Calculated properties

PET-OMAD-S (machine-learned potential) run on Na2SnPbI6 (P4/mmm, #123), under an applied pressure of 6 GPa finished: lowest zone-center optical phonon frequency (negative if imaginary) = -67.88 cm⁻¹